Simulation summary

1. As4BaPd4Sr [Cmmm]: r2SCAN meta-GGA (remark: doubtful: it includes the strain energy of another functional's geometry) energy relative to the composition-weighted average of SrPd2As2 and BaPd2As2 in their I4/mmm forms 4.517 meV per atom